First-principles data

orthorhombic TaWMo<sub>2</sub> (Cmmm); hybrid DFT (HSE06); theoretical bandgap 0.0 eV
monoclinic Hf<sub>3</sub>ZrSe<sub>8</sub> (P2/m); HSE12; theoretical bandgap 0.9 eV
Rb2Zn2OSe2 (C2/m); DFT (LDA); theoretical bandgap 1.6 eV
monoclinic Ba<sub>2</sub>ZnIn<sub>3</sub> (Cm); hybrid DFT (HSE06); theoretical bandgap 0.0 eV
rhombohedral Cd<sub>2</sub>HfSnO<sub>6</sub> (R3), (0001) plane strained biaxially by -1.5%; LC-ωPBE; theoretical bandgap 9.2 eV
orthorhombic Ba<sub>2</sub>CdSb<sub>2</sub> (Cmc2<sub>1</sub>); DFT (r2SCAN); theoretical bandgap 0.8 eV
wurtzite BP, -2.4% strain applied along the [0001] axis; hybrid DFT (HSE06); theoretical bandgap 1.8 eV; vs expt.: unstrained BP (zinc blende, F-43m): band gap 2.0 eV
tetragonal ScIrCoAl (I-4m2); hybrid DFT (HSE06); theoretical bandgap 0.0 eV